Computed values

With DFT (PBEsol), we obtain for the band of the scissor of CH2 bonded to C and Si (one mode per cell) at the reacting site after the step N-H* + Si(nPr)(OMe)3 → N-Si(nPr)(OMe)2* + MeOH on β-Si<sub>3</sub>N<sub>4</sub>(0001) covered with NH<sub>2</sub> (6.0 nm⁻²) and NH (6.0 nm⁻²) (1.5 nm² cell) (remark: not checked against measurements; the product may have lower forms) an infrared band strength per cell for out-of-plane polarisation of 1.0 km/mol.